Computed values

HSE06+D3(BJ)//r2SCAN+rVV10 gives a cluster of 6 Ni atoms on the bare (0001) surface of α-Al2O3 (lowest form found, unreacted with the surface) (remark: the same calculation in r2SCAN+rVV10 missed its lab check; the flat form isn't level) an energy gain per atom on clustering of isolated adatoms (positive if clustering is favorable) of 1.04 eV, a cohesive energy per atom of the adsorbed cluster, including its bonding to the surface, vs. free atoms (positive = bound) of 2.80 eV and an energy required to break up into separate 4- and 2-atom clusters on the surface of 2.06 eV.
transition-state theory on r2SCAN+rVV10 gives the reaction Si2H6(g) → SiH3* + SiH3* (dissociative adsorption) at the two atoms of one dimer (bare Ge and bare Ge) on H-precovered Si0.5Ge0.5(001)-(2×1), reaction site excepted, under −2.0% epitaxial strain to match Si (2.36 nm² cell) (remark: this method missed its lab check on barriers; one random arrangement of the alloy) a log10 of the reaction rate per free site in s⁻¹ from the gas at 1 Torr and 400 °C of 0.9, a log10 of the reaction rate per free site in s⁻¹ from the gas at 1 Torr and 600 °C of 1.0, a log10 of the reaction rate per free site in s⁻¹ from the gas at 1 Torr and 800 °C of 1.2, a log10 of the reaction rate per free site in s⁻¹ from the gas at 1 Torr and 1000 °C of 1.3, a log10 k_ads→TS (k in s⁻¹) at 400 °C of 8.4 and a log10 k_ads→TS (k in s⁻¹) at 600 °C of 9.2.
rev-vdW-DF2 gives Ru(acac)3 adsorbed on Al-terminated RuAl(100) precovered with 1.2 acac per nm² (1.61 nm² cell, acac: acetylacetonate) a shortest adsorbate-to-substrate C–Al bond distance of 2.19 Å, a shortest adsorbate-to-substrate O–Al bond distance of 1.84 Å, a max. C-C bond length (adsorbate) of 1.52 Å, a maximum Ru-O bond length within the adsorbate of 2.33 Å and a maximum C-O bond length within the adsorbate of 1.45 Å.
ωB97M-V//ωB97X-D3(BJ) predicts that the gas-phase dissociative electron attachment e⁻ + MoCp(allyl) → Mo(allyl)⁻ + Cp (remark: not checked against measurements; a ground state's spin is unsure) has a thermochemical threshold at 0 K of 3.80 eV.
binary-encounter-Bethe (BEB) theory on Hartree-Fock orbitals with an ωB97M-V threshold predicts that gaseous AlOI (name: iodooxoaluminium) (remark: not checked against measurements) has an electron-impact total ionization cross section (TICS) at 10 eV of 0.0554 Å², an electron-impact total ionization cross section (TICS) at 12 eV of 0.518 Å², an electron-impact total ionization cross section (TICS) at 15 eV of 2.10 Å², an electron-impact total ionization cross section (TICS) at 20 eV of 4.50 Å², an electron-impact total ionization cross section (TICS) at 30 eV of 7.26 Å² and an electron-impact total ionization cross section (TICS) at 50 eV of 9.16 Å².
r²SCAN predicts that Te on Si's site next to interstitial H in diamond cubic Si [Fd-3m] (charge +1) (remark: such values missed their lab check; one k-point can split like atoms by about 0.3 eV; the frozen core may make Si's shifts 10 to 20% too large) has an initial-state chemical shift of the silicon 2p binding energy for one atom 0.8 Å from the centre of the defect, referenced to the perfect lattice of 0.08 eV, an average change in silicon 2p binding energy from its perfect-crystal value for 3 atoms 2.5 Å from the defect center (initial-state approximation) of 0.14 eV, an average change in silicon 2p binding energy from its perfect-crystal value for 3 atoms 3.9 Å from the defect center (initial-state approximation) of 0.14 eV, an average change in silicon 2p binding energy from its perfect-crystal value for 3 atoms 4.1 Å from the defect center (initial-state approximation) of 0.93 eV, an average change in silicon 2p binding energy from its perfect-crystal value for 3 atoms 4.5 Å from the defect center (initial-state approximation) of 0.15 eV and an average change in silicon 2p binding energy from its perfect-crystal value for 6 atoms 4.6 Å from the defect center (initial-state approximation) of 0.36 eV.
r²SCAN predicts that the bound C–vacancy pair, with the vacancy on the Ni site, in Al3Ni2 [P-3m1, trigonal] (C next to 4 Al) has a lowest of the three local vibrational mode energies of C (host atoms fixed) of 39 meV, a second-lowest of the three local vibrational mode energies of C (host atoms fixed) of 39 meV and a ħω_max of the three C modes (fixed host) of 63 meV.
scalar-relativistic Hartree-Fock predicts that the Mn–Br pair (neutral atoms, isolated) (lowest electronic state found, relative to the separate atoms) (remark: not checked against measurements) has a pair potential V(r) at r = 2 Å of -0.968 eV.